DFT results

HSE06 gives the (100) surface of Ge1 S1 Se1 Sn1 (Pmmn) (t_film = 4.0 Å) a conduction band minimum below the vacuum level of 3.52 eV.

PBEsol gives Mn1 Sc2 Si2 Ti1 (P-4m2) a lattice constant a of 3.723 Å and a unit-cell parameter c of 7.023 Å.

MACE-MPA-0+D3(BJ) (machine-learned potential) gives Ca2 In4 N1 O7 (P1) (well-separated dopants) a defect–defect interaction energy (negative if attractive) of 0.253 eV.

PBEsol predicts that Ag1 Ba1 Cu1 O2 (C2/c) has a formation enthalpy of -1.27 eV per atom.

BEEF-vdW predicts that orthorhombic SrCuO2 (remark: doubtful: it includes the strain energy of another functional's geometry) has a formation enthalpy of -1.78 eV per atom.

PBEsol gives a neutral F(i) center in Ge1 O8 Si1 Sn2 (Imm2) (supercell size: 36 atoms, reference: pure elements) a defect formation energy of 1.53 eV.

r2SCAN predicts that Au4 Cd1 Sb3 (Cmmm) has an average volume per atom of 22.9 Å³ per atom.

PBEsol predicts that the (010) surface of In2PAs (Cm) (4.2 Å film) has a conduction band minimum below the vacuum level of 3.64 eV.

r2SCAN gives the (100) surface of Gd1 Pd1 Sb2 (P4/nmm) (t_film = 8.8 Å) an electronic DOS in a window of about ±0.2 eV centered on the Fermi energy of 0.615 states/eV per atom, a spin polarization near EF of 6.42 % and a highest spin magnetic moment among all atomic sites of 6.849 μB.

r2SCAN gives Fe substituting for Co (3-fold site) in Co2AgAl4 (R3m) (1 in 8) an electronic DOS in a window of about ±0.4 eV centered on the Fermi energy of 0.486 states/eV per atom, a spin polarization near EF of -35.47 %, a net spin magnetic moment per cell of 10.26 μB and a highest spin magnetic moment among all atomic sites of 2.904 μB.

LDA predicts that NaAlI4 (I-4) has a computed minimum direct energy gap of 3.745 eV.

r2SCAN gives the (100) surface of MgZr2Sn (I4/mmm) (8.6 Å film) a WF of 3.82 eV.